Calculated properties

According to HISS + one-dimensional multiphonon theory with HSE06 coupling, cobalt replacing gallium (Co_Ga) in monoclinic Ga2O3 (gallium site having 6 oxygen neighbours, mean distance 2.00 Å, excess of spin-up over spin-down worth 0 μB at charge 0 and 1 μB at charge -1, charge -1 relaxed to a metastable form) (remark: the spin is unsure; a lower electronic state was found; a real capture probably passes through an excited state; other routes probably dominate; depends on where the coupling is taken; such values missed their lab check badly, and real capture can be far faster) has a direct multiphonon capture cross-section at 300 K (electron capture at charge 0) of 4.8e-18 cm².
At the r²SCAN level, N on O's site near the interface of amorphous Al2O3 on amorphous In3GaZn2O8 (0.1 Å into the amorphous In3GaZn2O8 from interface 1) (remark: one site in one model; shallow levels aren't counted; includes a wider rearrangement of the stack; a more oxidized form may be more stable; its depth differs with its charge) shows a stable charge with the Fermi level at the VBM of amorphous In3GaZn2O8 of 5 e and a stable charge with the Fermi level at the CBM of amorphous In3GaZn2O8 of -1 e.
At the level of a mean-field microkinetic model on optB88-vdW//rev-vdW-DF2 (worse than guessing on published processes), the Ir(C2H4)2(acac)/O3 thermal ALD process for Ir on Ir(100) (doses: 10 Pa for 2 s then 100 Pa for 10 s, with 5 s purges, acac: acetylacetonate) (remark: this model missed its lab check; the precursor already loosens a ligand as it lands; the model has no sink for the precursor's carbon, so any that stays limits growth) shows a lowest temperature of the ALD window (scanned from 50 to 400 °C) of 75 °C.
At the r²SCAN level, a defect pair of germanium replacing silicon and fluorine replacing oxygen (Ge_Si–F_O) in α-quartz SiO2 [P3221] (minimum-energy configuration at every charge state) (remark: its two charges lie on unlike sites or axes; not checked against measurements) shows a transition level above valence band (0/-1) of 3.83 eV, a pressure coefficient of the transition level's height above the valence band (0/-1) of -81 meV/GPa and a pressure coefficient of the transition level's depth below the conduction band (0/-1) of 174 meV/GPa.